{"compound": "Ni(111) slab with an adatom", "system": "reaction NiCl2(TMEDA)* → NiCl2(TMEDA)(g) (TMEDA = tetramethylethylenediamine) at the added Ni atom (originally bonded to 3 Ni), 1.30 nm² cell", "method": "RPBE//r²SCAN+rVV10", "remark": "not checked against measurements; a state may be metastable", "energy required for desorption of the etch product [eV]": 0.22}
{"compound": "pristine monoclinic ZrO2(-111)", "system": "reaction Zr(tfac)4* + 4 H* (on O) → Zr vacancy holding 4 H + Zr(tfac)4(g) (tfac = trifluoroacetylacetonate) at a top Zr atom (originally bonded to 6 O), 1.33 nm² cell", "method": "rev-vdW-DF2//r²SCAN+rVV10", "remark": "not checked against measurements; a state may be metastable; crowded by its periodic images", "energy required for desorption of the etch product [eV]": 3.50}
{"compound": "(110) NiF2 surface", "system": "reaction Ni(Me2amd)* + F* → Ni vacancy + NiF(Me2amd)(g) (Me2amd = N,N'-dimethylacetamidinate) at a top Ni atom (originally bonded to 5 F), 1.20 nm² cell", "method": "RPBE//r²SCAN+rVV10", "remark": "not checked against measurements", "energy required for desorption of the etch product [eV]": 2.34}
{"compound": "(110) MgF2 surface", "system": "reaction Mg(OiPr)2* → Mg vacancy + Mg(OiPr)2(g) at a top Mg atom (originally bonded to 5 F), 1.58 nm² cell", "method": "RPBE//r²SCAN+rVV10", "remark": "not checked against measurements; a state may be metastable", "energy required for desorption of the etch product [eV]": 2.78}
{"compound": "α-AlF3(01-12), five-coordinated site", "system": "reaction Al(tfac)2* + F* → Al vacancy + AlF(tfac)2(g) (tfac = trifluoroacetylacetonate) at a top Al atom (originally bonded to 5 F), 1.92 nm² cell", "method": "RPBE//r²SCAN+rVV10", "remark": "not checked against measurements; a state may be metastable", "energy required for desorption of the etch product [eV]": 0.54}
{"compound": "(110) CuBr surface", "system": "reaction Cu(hfac)* → Cu vacancy + Cu(hfac)(g) at a top Cu atom (originally bonded to 3 Br), 1.78 nm² cell", "method": "ωB97M-V//r²SCAN+rVV10", "remark": "not checked against measurements; a state may be metastable; the whole slab distorted, so it may not be the real surface", "energy required for desorption of the etch product [eV]": 2.06}
{"compound": "amorphous ZrF4", "system": "reaction ZrBr4* → Zr vacancy + ZrBr4(g) at a top Zr atom (originally bonded to 6 F), 1.39 nm² cell", "method": "r²SCAN+rVV10", "remark": "not checked against measurements; a state may be metastable; one site of one small amorphous model", "energy required for desorption of the etch product [eV]": 1.19}
{"compound": "(100) HfF4 surface", "system": "reaction Hf(N2H4)2* + 4 F* → Hf vacancy + HfF4(N2H4)2(g) at a top Hf atom (originally bonded to 6 F), 1.52 nm² cell", "method": "r²SCAN+rVV10", "remark": "not checked against measurements", "energy required for desorption of the etch product [eV]": 4.82}
{"compound": "LaCl3(10-10)", "system": "reaction La(OiPr)* + 2 Cl* → La vacancy + LaCl2(OiPr)(g) at a top La atom (originally bonded to 8 Cl), 1.96 nm² cell", "method": "RPBE//r²SCAN+rVV10", "remark": "not checked against measurements", "energy required for desorption of the etch product [eV]": 1.84}
{"compound": "(001) SnF4 surface", "system": "reaction Sn(acnac)2* + 2 F* → Sn vacancy + SnF2(acnac)2(g) (acnac = 4-iminopent-2-en-2-olate) at a top Sn atom (originally bonded to 6 F), 1.65 nm² cell", "method": "HSE06-D3(BJ)//r²SCAN+rVV10", "remark": "not checked against measurements", "energy required for desorption of the etch product [eV]": 4.16}
{"compound": "bare bixbyite-type Y2O3(111)", "system": "reaction YCl3(en)* + 3 H* (on O) → Y vacancy holding 3 H + YCl3(en)(g) (en = ethylenediamine) at a top Y atom (originally bonded to 5 O), 1.94 nm² cell", "method": "HSE06-D3(BJ)//r²SCAN+rVV10", "remark": "not checked against measurements; a state may be metastable", "energy required for desorption of the etch product [eV]": 6.35}
{"compound": "YF3(010) plus one YF3 unit", "system": "reaction Y(hfac)2* + F* → YF(hfac)2(g) at the added Y atom (originally bonded to 6 F), 1.66 nm² cell", "method": "HSE06-D3(BJ)//r²SCAN+rVV10", "remark": "not checked against measurements", "energy required for desorption of the etch product [eV]": 2.53}
{"compound": "(110) ZnF2 surface", "system": "reaction Zn(PEt3)* + 2 F* → Zn vacancy + ZnF2(PEt3)(g) at a top Zn atom (originally bonded to 5 F), 1.65 nm² cell", "method": "RPBE//r²SCAN+rVV10", "remark": "not checked against measurements", "energy required for desorption of the etch product [eV]": 1.35}
{"compound": "(01-12) InF3 surface", "system": "reaction In(NMe3)2* + 3 F* → In vacancy + InF3(NMe3)2(g) at a top In atom (originally bonded to 6 F), 1.17 nm² cell", "method": "HSE06-D3(BJ)//r²SCAN+rVV10", "remark": "not checked against measurements; a state may be metastable", "energy required for desorption of the etch product [eV]": 2.65}
{"compound": "(100) LiF surface", "system": "reaction Li(tfac)* → Li vacancy + Li(tfac)(g) (tfac = trifluoroacetylacetonate) at a top Li atom (originally bonded to 5 F), 1.18 nm² cell", "method": "ωB97M-V//r²SCAN+rVV10", "remark": "not checked against measurements", "energy required for desorption of the etch product [eV]": 2.35}
{"compound": "clean (100) surface of NiO", "system": "reaction Ni(tfac)2* + 2 H* (on O) → Ni vacancy holding 2 H + Ni(tfac)2(g) (tfac = trifluoroacetylacetonate) at a top Ni atom (originally bonded to 5 O), 1.38 nm² cell", "method": "ωB97M-V//r²SCAN+rVV10", "remark": "not checked against measurements; another spin state is close in energy; crowded by its periodic images", "energy required for desorption of the etch product [eV]": 3.42}
{"compound": "clean (01-12) surface of Cr2O3", "system": "reaction Cr(CH3COO)3* + 3 H* (on O) → Cr vacancy holding 3 H + Cr(CH3COO)3(g) at a top Cr atom (originally bonded to 5 O), 1.32 nm² cell", "method": "r²SCAN+rVV10", "remark": "not checked against measurements; a state may be metastable; the last uptake includes an O atom's return to its site", "energy required for desorption of the etch product [eV]": 6.09}
{"compound": "FeCl2(10-14)", "system": "reaction FeI* + Cl* → Fe vacancy + FeClI(g) at a top Fe atom (originally bonded to 5 Cl), 1.50 nm² cell", "method": "HSE06-D3(BJ)//r²SCAN+rVV10", "remark": "not checked against measurements; includes a rearrangement of the surface; the vacancy's form may be peculiar to r2SCAN+rVV10", "energy required for desorption of the etch product [eV]": 3.56}
{"compound": "amorphous HfOF2", "system": "reaction Hf(acac)* + 3 F* → Hf vacancy + HfF3(acac)(g) at a top Hf atom (originally bonded to 6 F), 1.39 nm² cell", "method": "RPBE//r²SCAN+rVV10", "remark": "not checked against measurements; one site of one small amorphous model", "energy required for desorption of the etch product [eV]": 0.73}
{"compound": "(111)-oriented β-PbF2 surface", "system": "reaction PbCl2* → Pb vacancy + PbCl2(g) at a top Pb atom (originally bonded to 7 F), 1.35 nm² cell", "method": "ωB97M-V//r²SCAN+rVV10", "remark": "not checked against measurements; may include a rearrangement of the surface; the vacancy's form may be peculiar to r2SCAN+rVV10", "energy required for desorption of the etch product [eV]": 2.78}
{"compound": "CoCl2(10-14) plus one CoCl2 unit", "system": "reaction CoBr2* → CoBr2(g) at the added Co atom (originally bonded to 4 Cl), 1.49 nm² cell", "method": "RPBE//r²SCAN+rVV10", "remark": "not checked against measurements; its electronic state is in doubt", "energy required for desorption of the etch product [eV]": 0.35}
{"compound": "clean α-Al2O3(0001)", "system": "reaction Al(SCH3)3* + 3 H* (on O) → Al vacancy holding 3 H + Al(SCH3)3(g) at a top Al atom (originally bonded to 3 O), 1.37 nm² cell", "method": "r²SCAN+rVV10", "remark": "not checked against measurements", "energy required for desorption of the etch product [eV]": 6.59}
{"compound": "fluorinated rutile SnO2(110), with 9.3 F per nm²", "system": "reaction Sn(py)* + 4 F* → Sn vacancy + SnF4(py)(g) (py = pyridine) at a top Sn atom (originally bonded to 5 O and 1 F), 1.29 nm² cell", "method": "RPBE//r²SCAN+rVV10", "remark": "not checked against measurements; a state may be metastable; sensitive to the slab's thickness", "energy required for desorption of the etch product [eV]": 0.23}
{"compound": "(111) CdF2 surface", "system": "reaction Cd(py)* + 2 F* → Cd vacancy + CdF2(py)(g) (py = pyridine) at a top Cd atom (originally bonded to 7 F), 1.50 nm² cell", "method": "ωB97M-V//r²SCAN+rVV10", "remark": "not checked against measurements", "energy required for desorption of the etch product [eV]": 4.75}